{"formula": "amorphous indium-zinc oxide (5:1 In:Zn)", "case": "O atom (bonded to 3 In; to 4 In without the defect; 3.11 Å from the defect) at interstitial H (charge -1; as a hydroxyl; nearest metals Zn at 2.5 Å, In at 2.7 Å, In at 2.9 Å, In at 2.9 Å and In at 3.1 Å)", "xc": "HSE06 on r²SCAN geometries", "remark": "such values missed their lab check; a learned potential made the glass; it may ionize in a larger cell; metals trap two of the electrons, and in HSE06 such forms are almost never as stable as charge +1; includes a lasting rearrangement of the glass", "C_Q (e²qQ/h) of ¹⁷O [MHz]": 3.48}
{"formula": "NH₂- and H-passivated Si(100)-2×1 (one of each per dimer, NH₂ lining one side of the row and H the other)", "case": "C atom (in C5H8O2; bonded to 3 H and C; one of 2 alike) of reacted acetylacetone (enol) (inserted into a surface Si-Si bond), adsorption density 0.85 nm⁻²", "xc": "r²SCAN ΔSCF on r²SCAN+rVV10 geometries", "remark": "not checked against measurements; other products may be lower", "core-level C 1s binding-energy shift relative to C bonded to 3 H and C in gaseous Hacac, a mean over 2 such atoms [eV]": -1.63, "initial-state part of the C 1s shift (relative to C bonded to 3 H and C in gaseous Hacac, a mean over 2 such atoms) [eV]": -0.36, "final-state (screening) part of the C 1s shift (relative to C bonded to 3 H and C in gaseous Hacac, a mean over 2 such atoms) [eV]": -1.27}
{"formula": "aqueous-phase deprotonation reaction [Ce(C₂O₄)(H₂O)₆]²⁺ → [Ce(C₂O₄)(OH)(H₂O)₅]⁺ + H⁺", "case": "ligand, in any protonation state: oxalate", "xc": "LC-ωPBE-D3(BJ)/SMD//B3LYP-D4 with no outer waters and a literature proton hydration energy", "remark": "the same calculation in ωB97M-V/SMD missed its lab check; the method's mean absolute error on like measurements is 4.1 log units", "pK_a at 25 °C": -2.0}
{"formula": "AlN(0001) with 75% OH and 25% H₂O on the top-layer Al sites", "case": "surface O atom (bonded to 2 H and Al; donating an H bond to Cl, donating an H bond to O; level with the adsorbate-free surface's top heavy atom) beside reacted HCl (split into Cl (with no bond to the surface) and H (on O)), adsorption density 1.00 nm⁻²", "xc": "r²SCAN on r²SCAN+rVV10 geometries", "remark": "the slab has an unscreened polarization field; the surface is metastable, as it has a lower form; other products may be lower", "net Bader charge of the oxygen atom in the ground state [e]": -1.46, "O Bader charge (core-hole state, incl. hole charge) [e]": -0.88}